Q: What does HISS give for a (11-20)-oriented Al3Cu4Ag surface [P3m1] (5.5 Å thick layer) (remark: doubtful: the k-mesh, or the interpolation on it, may be too coarse)?
A: The electronic density of states near the Fermi level (within about 0.2 eV) is 0.279 states/eV per atom.

Task: estimate the r2SCAN meta-GGA result for the (11-20) surface of Zr4Sb2AsP [P-3m1] (7.7 Å film).
Answer: electronic density of states near the Fermi level (within about 0.2 eV) 0.562 states/eV per atom

Q: What does r2SCAN meta-GGA give for Ga6PdPtBa2 [R-3m]?
A: The electronic density of states near the Fermi level (within about 0.2 eV) is 0.233 states/eV per atom.

Q: What does PBEsol+SOC give for a (110)-oriented Pd3CrTi4 surface [P4/mmm] (4.1 Å thick layer)?
A: The electronic density of states near the Fermi level (within about 0.2 eV) is 1.487 states/eV per atom, the highest spin magnetic moment among all atomic sites is 0.508 μB and the maximum absolute site-resolved orbital moment m_orb is 0.007 μB.

Task: estimate the HSEsol result for a (100)-oriented IrV9 surface [C2/m] (12.0 Å thick layer).
Answer: electronic density of states near the Fermi level (within about 0.2 eV) 0.860 states/eV per atom

Task: estimate the rev-vdW-DF2 result for Ta3WMo2 [P4/mmm].
Answer: electronic density of states near the Fermi level (within about 0.2 eV) 0.698 states/eV per atom

Task: estimate the optB88-vdW result for SnIn3 [I4/mmm].
Answer: electronic density of states near the Fermi level (within about 0.2 eV) 0.465 states/eV per atom and avg. Fermi velocity vF 12.76 10⁵ m/s

Task: estimate the HISS+SOC result for the (010) surface of La5FeAg2 [Pbam] (6.1 Å film) (remark: doubtful).
Answer: electronic density of states near the Fermi level (within about 0.2 eV) 0.833 states/eV per atom

Task: estimate the r²SCAN+SOC result for a (100)-oriented SnPd5 surface [C2/m] (16.5 Å thick layer).
Answer: electronic density of states near the Fermi level (within about 0.2 eV) 0.679 states/eV per atom

Task: estimate the rev-vdW-DF2 result for a (110)-oriented Zn4Ru surface [I4/m] (4.4 Å thick layer).
Answer: electronic density of states near the Fermi level (within about 0.2 eV) 0.576 states/eV per atom

Task: estimate the r2SCAN meta-GGA result for a (100)-oriented Ni2PtMo surface [I4/mmm] (5.6 Å thick layer).
Answer: electronic density of states near the Fermi level (within about 0.2 eV) 1.034 states/eV per atom

Q: What does HSE06 hybrid DFT give for a (100)-oriented Hf3CSb surface [Cmcm] (3.5 Å thick layer)?
A: The electronic density of states near the Fermi level (within about 0.2 eV) is 0.522 states/eV per atom.